Task: estimate the r2SCAN result for Nb substituting for Al at the (110) antiphase boundary in cubic RhAl [Pm-3m, cubic] (with a shift of 1/2[1-11], after sliding sideways from the ideal structure).
Answer: Bader charge on Nb at the site closest to the fault plane 1.38 e, shortest interatomic distance from Nb at the site adjacent to the fault plane (closest site) 2.534 angstrom, niobium Bader net charge away from the fault (bulk-like site) 1.45 e, distance between Nb and its closest neighboring atom, far from the fault 2.608 angstrom and V<sub>rel</sub> (far from the fault) 7.6 Å3

Q: What does HSE06-D3(BJ)//r2SCAN+rVV10 give for the reaction Zr* + 4 F* + 4 SiBr4(g) → Zr vacancy + ZrBr4(g) + 4 SiFBr3(g) at a top Zr atom (originally bonded to already come out onto the surface, 6.4 Å from its site, and has 6 F) on fluorinated (-111) facet of m-ZrO<sub>2</sub> carrying 18.0 F per square nanometre (in a rebuilt form of the surface, 1.33 nm² cell) (remark: r2SCAN+rVV10 missed its lab check on which materials etch; the surface has many rebuilt forms, and lower ones may exist; the surface is metastable, as it has a lower form)?
A: The ΔE<sub>rxn</sub> per atom removed (overall reaction) is 1.25 eV.

Q: What does PBE0-D3(BJ)//ωB97X-D3(BJ) give for gaseous TaCl3(OtBu)⁻ (singlet, anion of: (tert-butoxo)trichlorotantalum)?
A: The singlet–triplet splitting ΔE<sub>ST</sub> (triplet minus singlet, no ZPE) is 0.09 eV.

Task: estimate the transition-state theory on HSE06-D3(BJ)//r2SCAN+rVV10 result for the etch step (*O)SiF3 + HF(g) → *OH + SiF4(g) (HF breaking the last Si-O back bond; once the site has reacted with 2 HF) on α-cristobalite SiO<sub>2</sub>(101) with 4.9 ≡Si-OH per nm² (one OH per surface Si bearing it) (1.63 nm² cell) (remark: r2SCAN+rVV10 missed its lab check on barriers).
Answer: log10 of the rate of passing over the activation barrier in s⁻¹ per available site, gas reactant at 1 Torr, 25 °C -10.2, log10 of the rate of passing over the activation barrier in s⁻¹ per available site, gas reactant at 1 Torr, 250 °C -5.0, log10 of the rate of passing over the activation barrier in s⁻¹ per available site, gas reactant at 1 Torr, 600 °C -2.1, base-10 logarithm of the forward rate constant in s⁻¹ at 25 °C, with the adsorbed state as the initial state -10.0, base-10 logarithm of the forward rate constant in s⁻¹ at 250 °C, with the adsorbed state as the initial state -0.4 and base-10 logarithm of the forward rate constant in s⁻¹ at 600 °C, with the adsorbed state as the initial state 4.7